Crystal & System & Functional & Remark & Solute segregation energy, referenced to a substitutional site in bulk Mo (negative values favour segregation) [eV] \\
\hline
Mn at the bcc Mo Σ5 (210)[001] symmetric tilt GB & one solute per 0.89 nm² of GB, occupying the most loosely packed Mo site & DFT-r2SCAN & this method missed its lab check & -0.19 \\